Calculated properties

Compound & Case & Theory & Remark & Quadrupole coupling C_Q of ¹⁷O [MHz] \\
\hline
amorphous InGaZnO_x (In/Ga/Zn molar ratio 1/3/2) & O atom (bonded to 1 In, 1 Ga and 1 Zn; 2.54 Å from the defect) at an O vacancy (charge 0; the missing O was bonded to 3 Ga; nearest metals Ga at 1.4 Å, Ga at 1.7 Å, Ga at 1.9 Å, Zn at 3.5 Å and Zn at 3.5 Å) & LAK on r²SCAN geometries & such values missed their lab check; a learned potential made the glass & 5.05 \\